Simulation summary

Compound; Space group; Functional; Result
Ru₂LuSi₂; I4/mmm; DFT-r2SCAN; "elastic constant (C11) 290 GPa; elastic constant (C12) 130 GPa; elastic constant (C13) 111 GPa; elastic constant (C33) 259 GPa; elastic constant (C44) 71.1 GPa; elastic constant (C66) 126 GPa"
CaTeO₃; Pnma; r²SCAN shifted to the HSE06 gap; "refractive index at long wavelengths 1.96; electronic permittivity 3.85; refractive index at 589 nm 2.01; birefringence at long wavelengths 0.132; birefringence at 589 nm 0.146; Abbe number 29"
Rb2Al2O(PO4)2; P-1; DFT-r2SCAN; "electrons per atom (filled shells, Rb 4p) 6.0; band centre from the valence band top (filled shells, Rb 4p) -8.37 eV; electrons per atom (filled shells, Al 3p) 0.7; band centre from the valence band top (filled shells, Al 3p) -4.09 eV; electrons per atom (filled shells, P 3p) 1.1; band centre from the valence band top (filled shells, P 3p) -4.99 eV"
La2IrGa12; P4/nbm; DFT-r2SCAN; resistivity times mean free path along worst axis 67.5 ×10⁻¹⁶ Ω m²
CrRb₂I₅; Cm; r²SCAN+U+rVV10; energy of formation -1.07 eV per atom
Al₁₆Pd₉La₂; Immm; DFT-r2SCAN; "width of hyperbolic range 0.00 eV; mean interband ε2 from 800 to 2500 nm 38"
double perovskite IrCuLa₂O₆; P2₁/c; DFT-r2SCAN; density 8.32 g/cm³
AlZn; P4/nmm; DFT-r2SCAN; "mean Bader basin volume (Zn) 15.7 Å³; mean Bader basin volume (Al) 14.7 Å³"
GaAuCl₅; C2/c; r²SCAN+rVV10; "states at the Fermi level per eV per atom of its element (Au 5d) 0.16; states at the Fermi level per eV per atom of its element (Ga 4s) 0.00; states at the Fermi level per eV per atom of its element (Ga 4p) 0.002; states at the Fermi level per eV per atom of its element (Cl 3p) 0.044"
CdC₂O₂N₂H₆I₂; P1̄; r²SCAN+rVV10; "electrons per atom (filled shells, N 2p) 4.1; band centre from the valence band top (filled shells, N 2p) -6.31 eV; electrons per atom (filled shells, H 1s) 0.6; band centre from the valence band top (filled shells, H 1s) -7.88 eV; electrons per atom (filled shells, I 5p) 5.6; band centre from the valence band top (filled shells, I 5p) -1.27 eV"
Rb2Se; Pnma; r²SCAN+rVV10; nearest neighbours (Rb–Se) 3.33 Å
NiPd5Se8; F-43m; DFT-HSE06; calculated band gap 0.00 eV